Calculations on Sr2LaO3 (Immm, orthorhombic) with DFT (r2SCAN) yield a ρ(300 K) for 8 nm × 8 nm wire (r2SCAN, SOC-corrected where applicable) of 48.7 μΩ·cm, a Drude momentum relaxation time of electrons at 300 K in r2SCAN, with any spin-orbit coupling correction included of 8.7 fs, an electrical resistivity due to phonon scattering at 77 K in the Ziman approximation, using r2SCAN with any correction for spin-orbit interaction of 3.57 μΩ·cm, a ħω_p (r2SCAN, incl. any SOC correction) of 4.22 eV, a r2SCAN phonon-limited temperature coefficient of resistivity α at 300 K with any correction for spin-orbit coupling of 0.389 % per K and a ratio of worst-direction to best-direction resistivity in r2SCAN, after any SOC correction of 1.12.

Calculations on K2SnSe3 (P-1, triclinic) with hybrid DFT (HSE06) yield a calculated smallest direct gap of 2.60 eV.

With hybrid DFT (HSE06), we obtain for delafossite AgAlO2 (R-3m, rhombohedral) a calculated smallest direct gap of 4.16 eV.

With r²SCAN+rVV10, we obtain for CuHg2BS4 (I-4) a shear modulus of elasticity of 29 GPa and a modulus of elasticity of 78 GPa.

With DFT (r2SCAN), we obtain for La3N2S (P-3m1, trigonal) an enthalpy of formation of -1.86 eV atom⁻¹.

Calculations on BaV3O8 (P2_1/m, monoclinic) with DFT (r2SCAN) yield a shear modulus of elasticity of 33 GPa and a modulus of elasticity of 87 GPa.

With DFT (r2SCAN), we obtain for Fe8Ir (I4/mmm) an average interband ε2 from 800 to 2500 nm of 34.0, an average 700–1350 nm optical absorption per particle volume for a small spherical nanoparticle in water of 5.2 μm² per μm³ and an average 400–700 nm optical absorption per particle volume for a small spherical nanoparticle in water of 14.2 μm² per μm³.

With r²SCAN+rVV10, we obtain for Bi3Se2S2 (C2/m) a net transport spin polarization along the majority-spin direction of 0.00 %, a root mean square Fermi velocity of 5.22 10⁵ m/s, a smallest unscreened plasma frequency for any polarisation direction of 1.43 eV, a bulk resistivity times mean free path, ρ0λ of 31.3 10⁻¹⁶ Ω m², a resistivity–mean free path product along the most favorable axis of 16.0 10⁻¹⁶ Ω m² and a (ρλ)_max (worst axis) of 100.8 10⁻¹⁶ Ω m².

With DFT (r2SCAN), we obtain for Tb2PdO4 (P2_1/c, monoclinic) an enthalpy of formation of -2.94 eV atom⁻¹.

Calculations on the (001) MgHgZn2S4 surface (I-4, tetragonal) with DFT (r2SCAN) yield a surface energy σ of 0.51 J/m².

With DFT (r2SCAN), we obtain for Ga2Ge2Se5 (Pna2_1, orthorhombic) a bulk modulus B0 of 27 GPa.

Calculations on Rb2ThMo3O12 (C2/c, monoclinic) with r²SCANh (remark: without LO-TO splitting) yield a top zone-centre optical mode of 994 cm-1.